Crystal	Space group	Case	Functional	Remark	Result	observed
Sc2AlNbO7	C2/m, #12	ordered C2/m structure with 100% unlike-atom pairs	PBEsol	-	energy of formation -3.22 eV per atom	-
TiTaCr2C4	R-3m	on the lattice of ZrTaCr2C4	r2SCAN	-	density of states within about 0.2 eV of the Fermi level 0.317 states/eV per atom; spin polarisation near the Fermi level 54.12 %; largest spin moment on one atom 2.495 μB	-
ZnSnO3	R32, #155	-	rMS-RPBEl	-	calculated band gap 1.26 eV	ZnSnO3 (phase not stated): band gap 3.5 eV (1e+20 carriers per cm³)
Mg2Ga2S5	P-3m1, #164	ε_biax = +2% in the (0001) plane	sX-LDA	-	calculated band gap 1.82 eV	-
Cd5SeTe4	I-4	-	r2SCAN	-	volume 33.9 Å³ per atom	-
IrCu15	P-6m2	-	LDA	-	density of states within about 0.4 eV of the Fermi level 0.423 states/eV per atom	-
ordered HgSe0.5S0.5	P-4m2, #115	-	SevenNet-0 (machine-learned potential)	-	energy of formation -0.17 eV per atom	-
Ti10TaNb	C2/m	+1.2% biaxial strain in the (001) plane	r²SCAN+rVV10	-	density of states within about 0.4 eV of the Fermi level 1.455 states/eV per atom; energy relative to the unstrained cell 0.818 meV/atom; mean in-plane stress, positive in tension 0.553 GPa	-
InBi	P-6m2, #187	uniaxial [0001] strain of +1%	LDA	doubtful: the k-mesh, or the interpolation on it, may be too coarse	density of states within about 0.2 eV of the Fermi level 0.544 states/eV per atom	-
Hf4AgIn3	I4/mmm, #139	(100)-plane biaxial strain: +3%, cell clamped out of plane	PBEsol	-	density of states within about 0.2 eV of the Fermi level 0.800 states/eV per atom; energy relative to the unstrained cell 25.81 meV/atom; mean in-plane stress, positive in tension 6.538 GPa	-
Mg6MnAs2	P-62m, #189	-	PET-OMat-S (machine-learned potential)	-	lowest optical phonon at the zone centre (negative if imaginary) 71.20 cm⁻¹	-
ScPd2Co	P4/mmm, #123	-	PBEsol	without LO-TO splitting	top optical phonon 251 cm⁻¹	-